[rev-vdW-DF2] α-cristobalite SiO2(101) with 4.9 single silanols per nm², band of the rock of CH3 bonded to Si (the 2nd highest in wavenumber of 4 such; one mode per cell) at the reacting site after the step O-H* + SiMe3Cl → O-SiMe2Cl* + CH4, 1.6 nm² cell (remark: not checked against measurements; the product may have lower forms): infrared band strength per cell for out-of-plane polarisation = 1.6 km/mol
[HSE06 on r²SCAN geometries] amorphous Ga-Zn-O with Ga:Zn = 1:2, Zn atom (bonded to 4 O at 1.92 to 2.12 Å), quenched sample no. 6, free of defects (remark: such values missed their lab check; a learned potential made the glass): C_Q(⁶⁷Zn) = 27.7 MHz
[hybrid DFT (HSE06)] inverse spinel SnZn2O4 (space group P4122), Ir_Sn defect: zero-phonon transition energy for electron capture by the q = +1 defect = 1.78 eV, lattice relaxation energy for electron capture by the +1 charge state = 0.75 eV, mean phonon energy E_ph for capture of an electron by the +1 charge state = 70 meV, Huang–Rhys factor S (lower bound, electron capture, q = +1) = 10.7, classical barrier for electron capture by multiphonon emission at a center of charge +1 = 0.36 eV, emission peak energy for radiative electron capture in charge state +1 = 1.03 eV
[rev-vdW-DF2//r²SCAN+rVV10] initially bare NiSi(010), in the setting Pnma, whose b is the shortest axis, after adsorbing 21.3 O per nm², reaction 1/2 O2(g) → O(surface), 1.13 nm² cell (remark: not checked against measurements; a rebuilt layer, which a real surface needn't reach; the starting surface has a lower form): mean energy change of the reaction on going from zero to this coverage = -3.83 eV, avg. reaction energy, initial coverage 14.2 nm⁻², final coverage as stated = -3.68 eV
[r²SCAN+rVV10] 5.8 HF nm⁻² on initially bare hexagonal La2O3(0001), simulation cell with a 1.20 nm² cross-section parallel to the surface (remark: a rebuilt layer, which a real surface needn't reach): ΔE_vac vs. the unmodified surface (referenced to the potential deep in the slab) = -1.49 eV
[rev-vdW-DF2] *CH2CNHCH2 → *CH2CNHCH + *H over Ni(111): C-H bond length in the transition state (breaking bond) = 1.68 Å, rigid-slab imaginary frequency at the first-order saddle point, given as a positive number = 818 cm-1, Bader charge on the adsorbate in the transition state (net) = -0.57 e, ΔZPE‡ (forward) = -0.17 eV
[r²SCAN+rVV10//rev-vdW-DF2] reaction Mo((CH3)3CN)2(N(CH3)2)* → Mo((CH3)3CN)2* + N(CH3)2* on Mo/Si-terminated tetragonal MoSi2(110) (remark: the same calculation in rev-vdW-DF2 missed its lab check): E_TS − E_IS, with the adsorbed reactant as initial state = 0.54 eV
[HSE06 on r²SCAN geometries] amorphous In-Zn-O with In:Zn = 1:2, O atom (bonded to 3 In; to 2 In and 2 Zn without the defect; 2.24 Å from the defect) at interstitial H (charge +1; as a hydroxyl; nearest metals In at 2.5 Å, In at 2.5 Å, In at 2.6 Å, In at 2.7 Å and In at 3.5 Å) (remark: such values missed their lab check; a learned potential made the glass; includes a lasting rearrangement of the glass): ¹⁷O quadrupole coupling constant (C_Q) = 5.31 MHz
[DD-RSH-CAM] tetragonal ZrSiO4 (space group I41/amd), Pd_Si defect (remark: less sure for a partly filled d or f shell): trap level E_t − E_v (+1/0) = 1.81 eV, trap depth E_c − E_t (+1/0) = 6.19 eV, trap level E_t − E_v (0/−1) = 2.78 eV, trap depth E_c − E_t (0/−1) = 5.22 eV, trap level E_t − E_v (−1/−2) = 4.20 eV, trap depth E_c − E_t (−1/−2) = 3.79 eV
[harmonic transition-state theory on RPBE//rev-vdW-DF2] splitting of surface-bound SiH3Cl into adsorbed SiH3 and one chlorine adatom on the silicon-terminated (10-12) face of NbSi2 precovered with 6.5 bromine atoms per square nanometer, 1.53 nm² of surface per periodic cell (remark: the surface itself rearranges; only an estimate, as no saddle converged): log10 of the backward rate constant in site⁻¹ s⁻¹ at 300 °C and unit coverages = 5.8, log10 of the reactive sticking probability at 300 °C, assuming no blocking by the layer = -20.7
[transition-state theory on HSE06-D3(BJ)//r²SCAN+rVV10] (0001)-oriented β-Si3N4 covered by NH2 and NH species at respective areal densities of 6.0 and 6.0 per nm², etch step (*N)2(*NH)Si(SH) + HF(g) + H2O(g) → (*N)2(*NH)SiF + H2O(g) + H2S(g) (HF replacing SH, with H2O as the proton's relay), computational cell spanning 1.50 nm² in the surface plane (remark: r2SCAN+rVV10 missed its lab check on barriers; a barrierless path may exist; a higher saddle may lie on the way): log10 k (k in s⁻¹, reaction from the adsorbed state, 25 °C) = -22.6, log10 k (k in s⁻¹, reaction from the adsorbed state, 250 °C) = -7.2, log10 k (k in s⁻¹, reaction from the adsorbed state, 600 °C) = 1.0
[DFT (r2SCAN)] amorphous 1:3:6 indium-gallium-zinc oxide, Zn atom (bonded to 3 O and 1 H; to 4 O without the defect; 1.69 Å from the defect) at an O vacancy holding one H (charge +1; as H on metal; the missing O was bonded to 4 Zn; nearest metals Zn at 1.8 Å, Zn at 2.1 Å, Zn at 2.7 Å, Zn at 2.8 Å and Ga at 3.5 Å) (remark: such values missed their lab check; a learned potential made the glass): C_Q(⁶⁷Zn) = -10.4 MHz, η_Q = 0.66
[PBE0-D3(BJ)//ωB97X-D3(BJ)] the gas-phase ion-pair formation e⁻ + SbCl2(OtBu) → SbCl(OtBu)⁺ + Cl⁻ + e⁻ (remark: not checked against measurements): thermochemical threshold E_th(0 K) = 7.34 eV
[hybrid DFT (HSE06)] θ-Al2O3 (space group C2/m), Mg on Al's site next to N on O's site, charge +1, spin 1/2, on the O site with 3 Al at a mean 1.83 Å and the Al site with 6 O at a mean 1.93 Å, about C1 symmetry, nucleus: Mg with 5 O at 1.94 to 2.08 Å, part of the defect, 2.75 Å from the atom with the most spin (remark: the isotropic part lacks core polarization): A_iso(²⁵Mg) = 0.15 MHz, anisotropic ²⁵Mg hyperfine coupling constant b (A∥ = a + 2b) = -0.33 MHz
[DFT (r2SCAN)] In2O3 (amorphous), O atom (bonded to 3 In; 3.37 Å from the defect) at an O vacancy holding one H (charge +1; as H on metal; the missing O was bonded to 4 In; nearest metals In at 2.0 Å, In at 2.4 Å, In at 2.5 Å, In at 2.6 Å and In at 3.4 Å) (remark: not checked against measurements; a learned potential made the glass; without the cell's charged background, about 0.2 eV higher per unit of positive charge; with the core hole its sign may differ): initial-state O 1s core-level binding energy shift relative to the O average in the defect-free film = -0.11 eV, ΔE_B(O 1s, initial state) with respect to the same site in the defect-free cell = 0.01 eV
[rev-vdW-DF2] SiH3SiHSiH3 adsorbed on Si-terminated IrSi(011) (axes b < a < c) precovered with 2.5 CH2CHCH2 per nm², 1.57 nm² of surface per periodic cell (remark: this method missed its lab check on clean surfaces; the layer rearranges into a higher form than its reference, and a lower one may exist; an adsorbate has partly split; an adsorbed state may be short-lived): adsorption energy penalty vs. the clean surface (positive = weaker binding) = 1.05 eV
[r²SCAN-D4/SMD//B3LYP-D4] the aqueous oxidation of the Si-Sb bond of Si(OH)3-SbH2 (a cluster model of antimony-doped silicon) by H2O2, 3 further explicit waters, etchant at 1 mol/L, multistep oxidation (remark: this method missed its lab check; in ωB97M-V/SMD it lies below a neighboring minimum, so is no barrier from that side): Gibbs free energy of the first transition state (Si-O bond formation and H transfer) relative to the separated reactants at 25 °C = 53.6 kJ mol⁻¹
[r²SCAN molecular dynamics] H-terminated Si(111) with 5.2 H per nm² replaced by F, one impact of a neutral 50 eV Ar atom, impinging along the normal, aimed 0.1 Å from the highest Si, with the line 0.10 Å from an H atom 1.5 Å over the top and 0.10 Å from an Si atom in the top level, surface at 0 K (remark: not checked against measurements; one trajectory, not a mean): kinetic energy of the scattered Ar = 2.29 eV, scattered Ar energy normalized to its incident energy = 4.6 %, kinetic energy of the H ejected from the front = 11.60 eV, exit angle of the H ejected from the front (from the normal) = 22 degrees, exit angle of the scattered Ar from the surface normal = 7 °, total scattering angle of reflected Ar with respect to the incident beam direction = 173 °
[r²SCAN+rVV10] single Ru atom adsorbed on Pt(111) at a biaxial strain of −1.5%: closest Pt separation at the diffusion saddle point (lowest-barrier hop) = 2.43 Å, adatom height at the transition state of the easiest hop, relative to the clean surface's outermost atom = 1.86 Å, Bader charge at the saddle point of the lowest-barrier hop = 0.56 e, unsigned Hirshfeld spin moment of the adatom in the transition state for the easiest hop = 2.92 μB
[r²SCAN on HSE06 geometries] cubic Y2O3 (space group Ia-3), Ca on Y's site next to Si on Y's site, charge -1, spin 1/2, on the Y site with 6 O at a mean 2.28 Å and the Y site with 6 O at a mean 2.28 Å, about C1 symmetry, nucleus: Y with 6 O at 2.22 to 2.68 Å, 3.89 Å from the atom with the most spin (remark: this charge is never the stable one): ∫(ρ↑ − ρ↓) dV over the atom's Voronoi cell = 0.205 electrons
[a collision-limit estimate on ωB97M(2)//PBE0-D3(BJ)] gas-phase reaction W(CO)5(PH3) → W(CO)5 + PH3 (remark: not checked against measurements): log10 of an upper bound on the high-pressure rate constant in s⁻¹ at 200 °C = -1.5, log10 of an upper bound on the high-pressure rate constant in s⁻¹ at 300 °C = 1.9, log10 of an upper bound on the high-pressure rate constant in s⁻¹ at 400 °C = 4.2
[r²SCAN+rVV10//rev-vdW-DF2] Al(CH3)2I* → Al(CH3)2* + I* step on Al-terminated D0₂₃-ZrAl3(110) (remark: the same calculation in rev-vdW-DF2 missed its lab check): E_TS − E_IS, with the adsorbed reactant as initial state = 0.08 eV, transition-state level on the energy profile, with the gas-phase reactant as zero = -1.53 eV
[r²SCAN on HSE06 geometries] wurtzite GaN (space group P63mc), In_Ga–Fe_Ga pair, charge 0, spin 5/2, about Cs symmetry, nucleus: Ga with 4 N at 1.94 to 1.95 Å, 3.24 Å from the atom with the most spin, mean of 2 alike (remark: the isotropic part lacks core polarization; in a test radical the isotropic part was over 25% off the all-electron value): A_iso(⁶⁹Ga) = 7.41 MHz, anisotropic part (A∥ − a_iso)/2 of the ⁶⁹Ga hyperfine interaction = 0.97 MHz
[r²SCAN on HSE06 geometries] ordered Hf0.5Zr0.5O2 (space group Pc), Ta_Hf defect, polar orthorhombic phase, Hf and Zr in alternate (001) planes, charge 0, spin 1/2, about C1 symmetry, nucleus: Zr with 7 O at 2.04 to 2.26 Å, 3.92 Å from the atom with the most spin (remark: hardly checked against measurements for such a metal; the isotropic part lacks core polarization; in a test radical the isotropic part was over 25% off the all-electron value): ⁹¹Zr dipolar hyperfine term T (A∥ = a_iso + 2T) = -0.74 MHz
[r²SCAN+rVV10] amorphous InGaZnO4 surface carrying 6.9 × 10¹⁴ OH/cm², band of the O-C stretch of CH bonded to two C and O (mixed with the C-C stretch of CH3 bonded to C; one mode per cell) at the reacting site after the step O-AlMe(OiPr)* + H2O → O-Al(OH)(OiPr)* + CH4 (earlier: AlMe2(OiPr) monomer binds at O-H and loses Me as CH4), cell covering 1.2 square nanometres (remark: such values missed their lab check in r2SCAN+rVV10; one small patch, and a learned potential made the glass; the product may have lower forms): ω_harm = 954 cm-1
[ωB97M-V/C-PCM//B3LYP-D4] hydrolytic cleavage of the germanium–oxygen bond of the GeO2 model compound Ge(OGeH3)(OH)2-OGeH3 by H3O⁺ in aqueous acid, 3 additional explicit H₂O, etchant at 1 mol L⁻¹, alternative pathway (associative) rather than the lowest found (remark: this method missed its lab check; probably too high, as the hydronium must stay beside the bond): overall free-energy barrier ΔG‡ (25 °C, largest climb from the reactants or any earlier minimum) = 53.1 kJ mol⁻¹
[r²SCAN + T-matrix] zinc-blende BP, Al_i defect, charge state +3 (remark: not checked against measurements): lowest resonant phonon-scattering frequency, sharp or broad, from the scattering phase shifts = 9.6 THz
[TASK] substitutional Mo on an Al site near the amorphous Al2O3/amorphous InGaZnO4 interface, interface 2, depth 0.6 Å into a-Al2O3, 4 oxygen neighbors (remark: one site in one model; includes a wider rearrangement of the stack; not converged with the cell's size; an unsure charge correction; the same calculation in HSE06 missed its lab check): disproportionation energy U_eff for 2 D^q → D^(q+1) + D^(q−1), q = +2 = 0.01 eV
[r²SCAN ΔSCF on r²SCAN+rVV10 geometries] pristine monoclinic ZrO2(-111), F atom (bonded to 3 Zr of the surface) of reacted CF2 (split into CF (on O and Zr) and F (on Zr)), adsorption density 0.75 nm⁻² (remark: its lab check passed, but had no case like this; other products may be lower): BE(F 1s) relative to E_vac of the surface prior to adsorption (single-line experimental calibration) = 688.98 eV
[r²SCAN on HSE06 geometries] 4H-SiC (space group P63mc), Pt on Si's site, 4H polytype, charge -1, spin 3/2, on the hexagonal site of Si, about C3v symmetry, nucleus: Si with 4 C at 1.84 to 1.90 Å, 3.09 Å from the atom with the most spin, mean of 6 alike: ∫(ρ↑ − ρ↓) dV over the atom's Voronoi cell = 0.030 electrons
[HISS] hydrogen interstitial defect in a-In-Hf-O, In/Hf = 5/1 (remark: a learned potential made the glass; not checked against measurements; leaves out levels buried in the valence band; some of its traps are shallow in r2SCAN, and may ionise in a larger cell): standard deviation over sites of the occupied Kohn-Sham defect level, charge -1, hydroxyl beside two trapped electrons = 0.40 eV
[r²SCAN+rVV10] SiH3(NMe2) adsorbed on Cu(100), with half a layer of Cl in fourfold hollows (c(2×2)), molecularly adsorbed at 0.99 per nm²: shortest nonbonded H···Cl distance between adsorbate H and surface Cl = 2.88 Å